crystal	space group	theory	EFG Vzz (O) [×10²¹ V/m²]	O quadrupolar asymmetry parameter ηQ	magnitude of the O quadrupole coupling constant [MHz]	max. NQR freq. (O) [MHz]	EFG Vzz (H) [×10²¹ V/m²]	H quadrupolar asymmetry parameter ηQ
Rb2(OH)Br	#11	r2SCAN+rVV10	14.4	0.06	8.89	2.67	4.58	0.00